Calculated properties

According to HLE17, a two-dimensional crystal of HfSnS₄ (C2/c) (1L) has an electron effective mass of 0.56 m0.